Computed values

Crystal & System & Method & Remark & Result \\
\hline
lone Mo adatom on an Cr-doped Mo(110) surface (1/4 of top-layer sites substituted) & - & RPBE & the same calculation in r2SCAN+rVV10 missed its lab check on metal adatoms; the added element's arrangement is assumed & E$_{ad}$, free-atom reference (negative for exothermic adsorption) -4.926 eV \\
amorphous phase of In-Ga-Zn-O with 4:1:1 cation stoichiometry & O atom (neighbours Ga at 1.79 Å (which has 4 O), Zn at 1.90 Å (4 O), In at 2.06 Å (6 O)), quenched sample no. 1, free of defects, convolved with a 1 eV broadening function, energies calibrated on the observed peak of ZnO & LAK with a full core hole on r2SCAN geometries & such values missed their lab check; a learned potential made the glass & O K-edge absorption onset at a cross section of 0.25 Mb 532.46 eV; centre of gravity of the oxygen K-edge X-ray absorption spectrum over 528–548 eV 538.77 eV; O K-edge NEXAFS peak position (1st of 3) 534.2 eV; O K-edge absorption peak energy (2nd of 3 peaks) 539.0 eV; energy of the 3rd of 3 absorption maxima at the oxygen K edge 543.6 eV \\
amorphous phase of In-Ga-Zn-O with 1:2:1 cation stoichiometry & O atom (neighbours Ga at 1.88 Å (which has 4 O), Zn at 2.03 Å (4 O), Zn at 2.05 Å (4 O); 3.58 Å from the defect) at an O vacancy (charge +2; the missing O was bonded to 1 In and 2 Ga; nearest metals In at 1.8 Å, Ga at 2.1 Å, Ga at 2.9 Å, Zn at 3.2 Å and Ga at 3.3 Å) & HSE06 on r2SCAN geometries & such values missed their lab check; a learned potential made the glass & ¹⁷O quadrupolar coupling constant C_Q -2.65 MHz; electric field gradient asymmetry parameter 0.76 \\
CH3C(O)CHC(O)CHO adsorbed on Cu(111) & - & r2SCAN+rVV10//rev-vdW-DF2 & the same calculation in rev-vdW-DF2 missed its lab check & reaction energy to form it from the gases CH$_{4}$, H$_{2}$O and H$_{2}$ 7.07 eV \\